{"compound": "AlEt3 adsorbed on bare monoclinic HfO2(001)", "system": "coverage 0.95 per nm², reacted: split into AlC4H10 (on Hf and O) and C2H5 (on Hf), 1 Al-C bond opened", "method": "RPBE-D3//r2SCAN+rVV10", "remark": "not checked against measurements; counts from the monomer, though the vapour can be largely dimers; the surface is metastable, as it has a lower form; other products may be lower", "adsorption energy of the reacted state relative to the gas-phase molecule (negative if exothermic) [eV]": -2.81}
{"compound": "adsorbed O2 on Ge(111):H with every surface Ge site bearing one H", "system": "coverage 0.80 per nm², reacted: O2H (with H from the surface, on Ge)", "method": "RPBE-D3//r2SCAN+rVV10", "remark": "not checked against measurements; other products may be lower", "adsorption energy of the reacted state relative to the gas-phase molecule (negative if exothermic) [eV]": -1.39}
{"compound": "SiH3(NMe2) adsorbed on zinc-blende ZnS(110), with one H2S for each top Zn, a third of them split into SH and H", "system": "coverage 0.82 per nm², reacted: SiC2H10N (with H from the surface, unbound)", "method": "HSE06-D3//r2SCAN+rVV10", "remark": "not checked against measurements; the surface is metastable, as it has a lower form; other products may be lower", "adsorption energy of the reacted state relative to the gas-phase molecule (negative if exothermic) [eV]": -0.93}
{"compound": "B2H6 on fluorinated r-TiO2(110) with terminal and bridging F densities of 5.2 and 5.2 nm⁻²", "system": "coverage 0.87 per nm², reacted: split into B2H5F (with F from the surface, unbound) and HF (with F from the surface, unbound), 1 B-H bond opened", "method": "RPBE-D3//r2SCAN+rVV10", "remark": "not checked against measurements; electrons probably enter the slab's conduction band, so it's sensitive to the cell and method; depends on the slab's thickness; the surface is metastable, as it has a lower form; other products may be lower", "adsorption energy of the reacted state relative to the gas-phase molecule (negative if exothermic) [eV]": -1.17}